At the r2SCAN level, neutral V_Ag in orthorhombic Zn₃AgRh₂ in Cmmm, no. 65 (24-atom simulation cell) shows a mean radial displacement of the defect's first coordination shell (positive outward) of -0.058 Å and a largest displacement magnitude among host-lattice atoms of 0.245 Å. According to BEEF-vdW, a neutral Ti-on-Pt antisite in TiPt2S2Se4 in P-3m1 (36-atom cell) (remark: doubtful: it relaxed to a cell whose proportions differ from the given one's by over 8%) has a N(E) within ~0.4 eV of EF of 0.408 states/eV per atom. According to HSE06, neutral V_Br in orthorhombic PtCs₂Cl₂Br₂ in Pmm2, no. 25 (28-atom simulation cell) has a mean radial displacement of the defect's first coordination shell (positive outward) of 0.124 Å and a largest displacement magnitude among host-lattice atoms of 0.276 Å. At the r2SCAN level, neutral V_Cd (next to 2 Se and 2 Te) in orthorhombic ordered Cd₀.₆Zn₀.₄Se₀.₈Te₀.₂ in Imm2, no. 44 (pure-element reservoirs, 30-atom supercell) shows a defect formation energy of 2.40 eV.